Calculated properties

1. Cs2ThSnS4 (P2/m): r²SCAN mean atomic volume 31.8 Å³/atom
2. SrAuIn2Ge (I4mm), +1% uniaxial strain along [110]: rVV10 mean atomic volume 26.4 Å³/atom
3. Ta8NiSi3 (P422, No. 89): PBEsol+DMFT largest persistent d-electron local moment in the paramagnet 0.058 Bohr magnetons, maximum instantaneous local moment of a d shell 1.088 Bohr magnetons, quasiparticle mass enhancement 1.020
4. La2NiGe3 (Pmm2, No. 25): PET-OMat-S (machine-learned potential) lowest zone-center optical phonon frequency (negative if imaginary) 14.11 1/cm
5. ordered CdPbS0.5Te1.5 (P3m1, No. 156): HSE06 formation energy from the elements -0.46 eV per atom
6. ordered Mg0.75Zn0.25O (Pmm2, No. 25), -1.5% biaxial strain in the (001) plane: r²SCAN calculated minimum vertical band gap 3.593 eV
7. HfS2 (R-3m, No. 166): rVV10 calculated minimum vertical band gap 1.890 eV
8. NiAu2CuSn2 (Immm, No. 71), +0.75% uniaxial strain along [001]: AM05 density of electronic states g(E) within roughly 0.2 eV on either side of the Fermi level 0.436 states/eV per atom